Calculated properties

crystal	symmetry	system	method	remark	result
Hg1 Na2 Se4 Sn1	#82	-	r²SCAN+rVV10	-	bulk modulus 23 GPa
ordered BaZr0.25Ti0.75O3	#107	-	r²SCAN with the gap of HSE06, with independent particles	-	maximum principal long-wavelength index of refraction 2.19; effective single-oscillator energy 7.7 eV
O6 Pr3 Tb1	#148	-	HSE06	-	lattice thermal conductivity along the most conductive direction at 300 K from the Boltzmann transport equation with HSE06 9.34 W/(m·K)
Ir1 P1 Sr1	#198	-	the Boltzmann equation for a metal (on r²SCAN's electron-phonon coupling, with PBEsol's spin-orbit correction)	-	r2SCAN electron mean free path at 300 K, including any spin-orbit correction 8.8 nm; resistivity due to electron-phonon scattering at 300 K 47.66 μΩ-cm; 300 K resistivity of 8-nm-wide square nanowires from r2SCAN, corrected for spin-orbit interaction where applicable 82.7 μΩ-cm; electron transport relaxation time τtr at 300 K (Drude model, r2SCAN, incl. any SOC correction) 17.7 fs; resistivity anisotropy ρ_max/ρ_min (r2SCAN, with any spin-orbit correction) 1.00; minimum over directions of the phonon-limited resistivity ρ at 300 K (r2SCAN, with SOC correction if any) 47.66 μΩ-cm
BaPt2	Fd-3m	(100) surface	r²SCAN	-	work function 2.84 eV
Pd4AuB	C2/c	-	r²SCAN	-	rigidity modulus 47 GPa; Young's modulus (Y) 130 GPa
ordered Cs0.75K0.25S	#71	-	a photodiode's simulation (drift-diffusion, with HSE06's gap and carriers and r²SCAN+rVV10's spectrum)	for evenly absorbed light, since the calculation absorbs none	PD bandwidth 0.147 GHz; J_sat 21.6 A/cm²
Cu1 Ga1 S1 Se1	#24	-	r²SCAN+rVV10	-	formation energy from the elements -0.63 eV per atom
Ge2 In1 Sm2	#127	-	r²SCAN+rVV10	-	formation energy from the elements -0.87 eV per atom
O5 Y2 Zr1	#63	-	r²SCAN	-	ρ 4.63 g/cm³; E_hull (compound itself excluded from the hull) 49 meV per atom; E_coh 7.32 eV per atom
Ba3Cr2S6	R-3c	temperature: 300	HSE06	-	τ_4ph⁻¹/τ_tot⁻¹ for heat-carrying phonons at T = 300 K (HSE06, Boltzmann equation) 5.3 %; phonon mean free path at 50% cumulative lattice thermal conductivity at 300 K (BTE, HSE06) 21.4 nm
Sb1 Te1 Th1	#129	-	r²SCAN, intrinsic part, bands filled at 300 K	-	r²SCAN intrinsic SHC for a spin current polarized along its flow direction 185 ħ/e S/cm; spin Hall conductivity σSH from the r2SCAN meta-GGA -52 ħ/e S/cm
Sc5 Tc1	#12	-	r²SCAN	-	V/N 22.6 Å3/atom
stannite-type CuZn2InSe4	-	-	HSE06	-	V/N 24.0 Å3/atom
Br2 Cl1 P1 Zn3	#6	-	HSEsol	-	calculated bandgap energy 2.69 eV
Ca1 Mn1 O4 Sn1	#74	-	r²SCAN+U	-	formation energy from the elements -2.36 eV per atom